{"compound": "gas-phase reaction Mo(CO)5(thf) → Mo(CO)5 + THF", "system": "thf: tetrahydrofuran", "method": "PBE0-D3(BJ)", "remark": "this method missed its lab check", "bond dissociation enthalpy at 298 K [kJ/mol]": 102.4, "reaction entropy at 298 K and 1 bar [J/(mol K)]": 161}
{"compound": "the gas-phase reaction In(CF3)3 → In(CF3)2 + CF3", "method": "r2SCAN-D4//PBE0-D3(BJ)", "remark": "not checked against measurements", "bond dissociation enthalpy at 298 K [kJ/mol]": 211.2}